Li$_4$BaAs$_2$ [R$\bar{3}$m, rhombohedral] by r2SCAN -> distance to the next valence band 0.00 eV
BaGa2GeSe6 [C2/c] by r2SCAN+rVV10 -> distance to the next valence band 0.19 eV
silver bismuth disulfide [I4$_1$/amd, tetragonal] by r2SCAN -> distance to the next valence band 0.00 eV
RbNaPtS2 [Cmc21] by r2SCAN -> distance to the next valence band 0.00 eV
K$_3$MgBr$_5$ [I4/mcm, tetragonal] by r2SCAN+rVV10 -> distance to the next valence band 0.14 eV
Ag$_5$SbS$_4$Cl$_2$ [Amm2, orthorhombic] by r2SCAN -> distance to the next valence band 0.01 eV
RbPd2Se3 [R-3m] by r2SCAN+rVV10 -> distance to the next valence band 0.00 eV
La$_3$UO$_6$Cl$_3$ [P6$_3$/m, hexagonal] by r2SCAN -> distance to the next valence band 0.22 eV
C$_{22}$H$_{29}$BO$_4$ [P1, triclinic] by r2SCAN+rVV10 -> distance to the next valence band 0.56 eV
Na$_2$Tl$_2$PdO$_6$ [C2/m, monoclinic] by r2SCAN -> distance to the next valence band 0.00 eV
BaSm$_2$PdO$_5$ [P4/mbm, tetragonal] by r2SCAN -> distance to the next valence band 0.00 eV
zinc rhodium oxide [Fd$\bar{3}$m, cubic] by r2SCAN -> distance to the next valence band 0.00 eV